DFT results

Crystal; Case; Method; Remark; Result
pair of neutral Na and Cs atoms in vacuum; lowest-energy spin-unrestricted solution found; scalar-relativistic MP2; unlike r2SCAN's; net number of unpaired spins (0.6 Å apart) 0.00
an isolated pair of neutral Nb and Au atoms; lowest electronic state found, spin-unrestricted; scalar-relativistic Hartree-Fock; unlike r2SCAN's; "net number of unpaired spins (0.4 Å apart) 6; net number of unpaired spins (0.45 Å apart) 4; net number of unpaired spins (0.6 Å apart) 6"
pair of neutral Rb and Y atoms in vacuum; lowest-energy spin-unrestricted solution found; scalar-relativistic r2SCAN; spin-contaminated, so the true ground state's may differ; "net number of unpaired spins (0.3 Å apart) 0.00; net number of unpaired spins (1.2 Å apart) 0.00; net number of unpaired spins (1.3 Å apart) 0.00; net number of unpaired spins (1.4 Å apart) 0.00; net number of unpaired spins (1.5 Å apart) 0.00"
an isolated pair of neutral Ru and Re atoms; lowest electronic state found, spin-unrestricted; scalar-relativistic r2SCAN; spin-contaminated, so the true ground state's may differ; "net number of unpaired spins (0.35 Å apart) 1; net number of unpaired spins (0.8 Å apart) 3"